First-principles data

1. first TS in the aqueous-phase, H₃PO₄-promoted hydrolysis of the Si-O bond of SiO₂ modeled as the cluster Si(OH)₃-OSi(OSiH₃)₃, 3 further explicit waters, etchant at 1 mol/L, associative path; at this point: Si-O forms: ωB97M-V/SMD//B3LYP-D4 Si-O Wiberg bond order (bond to the leaving group) 0.69, intrinsic atomic orbital charge on the central Si 1.91 e, intrinsic atomic orbital charge on the leaving O -1.00 e, Si-O Wiberg bond order (forming bond) 0.24